Computed values

formula; symmetry; case; functional; remark; classical activation energy for electron capture at charge -1, from the CC diagram [eV]; electron capture barrier from Marcus theory (initial charge state -1) [eV]; Marcus-theory energy barrier to hole capture, initial charge -2 [eV]
quartz (silicon(IV) oxide); P3221, trigonal; complex of the O vacancy and a substitutional S impurity at the O site, M_tot = 1 μ_B at q = -1, M_tot = 0 μ_B at q = -2, metastable state at q = -1; HSE06; "the same atoms are lower as another defect; it has rearranged away from the named sites; one vibration describes it poorly; such barriers missed their lab check, and real ones can be far lower"; 0.56; 0.26; 1.78